DFT results

When perovskite KVF3 (Pm-3m) is calculated with RPBE (remark: not the ground state), the largest on-site spin moment is 2.759 μ_B.
When Ti2NbVN4 (Cmmm) is calculated with PBE, the D(E) averaged from about 0.2 eV below to about 0.2 eV above EF is 0.509 states/eV per atom.
We ran PBEsol on HfMoCO (P3m1) and found that its mean atomic volume is 11.2 A^3/atom.
We ran PBEsol on LuIn3 (Pm-3m) (remark: without LO-TO splitting) and found that its maximum zone-center phonon frequency (no LO-TO splitting) is 143 cm⁻¹.